Calculated properties

Pb6MoO6(BO3)2 (Cmcm) by r2SCAN+rVV10 -> lead phonon band centre 85 1/cm, molybdenum phonon band centre 276 1/cm, boron phonon band centre 872 1/cm, oxygen phonon band centre 408 1/cm
Sr2Pd3CuGe4 (P-4m2) by r²SCAN -> ρa(300 K) 35 uOhm cm, c-axis resistivity at 300 K 33 uOhm cm
Ga2Ti7O6 (C2/m), T/K = 300 by r²SCAN (remark: metallic, and in good metals electrons carry most of the heat; the lattice part leaves out scattering by electrons, so may be too high) -> electronic heat conductivity λe at 300 K by the Wiedemann–Franz–Lorenz law 6.8 W/(m K), phonon thermal conductivity along the a axis 9.3 W/(m K), lattice thermal conductivity along [010] 14 W/(m K), κph ∥ c 9.4 W/(m K)
MnAlSiO5 (Pnnm) by r2SCAN+U and HSE06 -> static k value 7.1
In2AlAs3 (I-4m2), T/K = 600 by r2SCAN+rVV10 -> phonon thermal conductivity along the a axis 8.6 W/(m K), lattice thermal conductivity along [010] 8.6 W/(m K), κph ∥ c 5.5 W/(m K)
BiAlO3 (Pcca) by r²SCAN -> calculated VBM–CBM gap 2.82 eV
CaZn2N2 (P-3m1), holes by HSE06 with spin–orbit coupling -> Seebeck coefficient α for a doping density of 1e+18/cm³ at 900 K 703 uV/K, Seebeck coefficient α for a doping density of 1e+19/cm³ at 900 K 505 uV/K, Seebeck coefficient α for a doping density of 1e+20/cm³ at 900 K 312 uV/K, Seebeck coefficient α for a doping density of 1e+21/cm³ at 900 K 148 uV/K
ZnGaAlTeSe3 (P1), T/K = 300 by r2SCAN+rVV10 -> upper cut-off frequency enclosing 50% of the integrated spectral thermal conductivity κ(ω) for 100 nm grains 49 1/cm, upper cut-off frequency enclosing 90% of the integrated spectral thermal conductivity κ(ω) for 100 nm grains 97 1/cm